Calculated properties

Formula	Space group	Theory	Lowest q = 0 optical phonon frequency ν_opt (minus sign if imaginary) [1/cm]
Ga6Sb5Bi	P-4m2	PET-OMAD-S (machine-learned potential)	32.56